DFT results

formula, symmetry, functional, remark, ΔH_f [eV atom⁻¹], experimental value
GeSb2Te4, R3m, SevenNet-l3i5 (machine-learned potential), doubtful: it includes the strain energy of another functional's geometry, -0.1, "GeSb2Te4 (layered tetradymite-like, R-3m): formation enthalpy -79.14 kJ/mol, or -0.1172 eV/atom (298 K, silver-saturated, extrapolated from 455-505 K, EMF of galvanic cells)"